B4 zinc(II) oxide, copper on the zinc site, charge 0, spin 1/2, about Cs symmetry, nucleus: Zn with 4 O at 1.97 Å, 3.23 Å from the atom with the most spin by PBEsol on HSE06 geometries (remark: not a gapped ground state in this method; its structure isn't quite that of the measured centre) -> eQV_zz/h (⁶⁷Zn) 1.88 MHz, spin density integrated over the atom's Voronoi cell 0.005 electrons
IGZO (InGaZnO₄) (P2/m), zinc-on-indium antisite, Ga and Zn ordered in rows, charge 0, spin 1/2, on the In site with 6 O at a mean 2.19 Å, about C2h symmetry, nucleus: Zn with 4 O at 1.97 to 2.00 Å, 2.0 Å from the atom with the most spin, mean of 4 alike by r²SCAN on HSE06 geometries -> eQV_zz/h (⁶⁷Zn) 6.68 MHz, spin density integrated over the atom's Voronoi cell 0.014 electrons